First-principles data

PBEsol ΔSCF on r²SCAN+rVV10 geometries run on (101) surface of α-cristobalite SiO₂ with a single-silanol density of 4.9 nm⁻², C atom (in C8H11O2Si; bonded to 3 H and O; one of 2 alike) of the adsorbed product of the step O-H* + SiPh(OMe)3 → O-SiPh(OMe)2* + MeOH, adsorbed at an areal density of 0.61/nm² (remark: not checked against measurements; the product may have lower forms) finished: core-level C 1s binding-energy shift (relative to C bonded to 3 H and O in gaseous SiPh(OMe)3) = -0.02 eV